Computed values

crystal  space group  method  remark  result
ordered Cs0.5Rb0.5Br0.5Cl0.5  F-43m  r2SCAN+rVV10  -  closest Cs–Br contact distance 3.55 angstrom; closest Cs–Cl contact distance 3.55 angstrom; closest Rb–Br contact distance 3.55 angstrom
CeI2Se2  C2/m  r2SCAN+rVV10  -  E_form -1.23 eV/atom
AgSc2Zn3  Pmm2  r²SCAN  -  average volume per atom 17.7 Å3/atom
Ag2AlSe4Sn  I-4  r2SCAN+rVV10  -  total DOS at the Fermi energy calculated with SOC 0.33 per eV per atom
scheelite-type AsNdO4  -  HSE  4f levels left out  calculated minimum direct band gap 6.21 eV
MnNb4C2S4  P2/m  HSE  -  calculated bandgap energy 0.00 eV
Ga2Na2Te3  C2/m  r2SCAN+rVV10  -  energy separation ΔE to the next valence band 0.44 eV
GaPuRh  P-62m  r²SCAN  -  PDOS(E_F) of plutonium 6d orbitals per eV per atom of Pu 0.39; PDOS(E_F) of plutonium 5f orbitals per eV per atom of Pu 1.91; PDOS(E_F) of rhodium 4d orbitals per eV per atom of Rh 0.39; PDOS(E_F) of gallium 4s orbitals per eV per atom of Ga 0.031; PDOS(E_F) of gallium 4p orbitals per eV per atom of Ga 0.37
NdRu2Si2  I4/mmm  r²SCAN  -  ħω_p (intraband, unscreened) 4.70 eV; lowest bare plasma energy over all polarisations 4.00 eV; lowest plasmon energy 17.00 eV; solar absorptivity of the opaque material 49 %; fraction of daylight transmitted by a 10-nm-thick film 30 %; width of the hyperbolic frequency range 0.00 eV
La3Ga4Al4  Immm  r²SCAN  -  mean Bader atomic volume of lanthanum 24.0 Å3; mean Bader atomic volume of gallium 28.4 Å3; mean Bader atomic volume of aluminum 15.3 Å3
CeRbSe4  P4/nbm  r2SCAN+rVV10  -  VBM-referenced center of mass of the occupied Se 4p partial DOS -3.17 eV
AlGa2Te3  C2/m  r2SCAN+rVV10  -  first-order pressure coefficient of the electronic gap -115 meV/GPa; calculated band gap volume deformation potential 2.20 eV; calculated derivative of the smallest direct gap with respect to ln V 2.33 eV; bulk modulus 19.1 GPa